DFT results

[PBEsol] Y2NiZnSi2 in Pmm2: lowest optical phonon at the zone centre (negative if imaginary) = 110.2 cm⁻¹, electron-phonon coupling constant λ = 0.439, electrons' mean free path at 300 K = 4.827 nm
[PBEsol] MgCu2GeTe4 in I-42m, +3% biaxial strain in the (001) plane: lowest optical phonon at the zone centre (negative if imaginary) = 43.29 cm⁻¹
[HSE06] O6Ra2TaTl in Fm-3m: lowest optical phonon at the zone centre (negative if imaginary) = 84.22 cm⁻¹
[rVV10] Pt5S3Se5Te2 in P3m1, at 2 GPa: lowest optical phonon at the zone centre (negative if imaginary) = 21.83 cm⁻¹